Calculated properties

Ce3(PO4)4 in P1
functional: r2SCAN+U
incompressibility: 39 GPa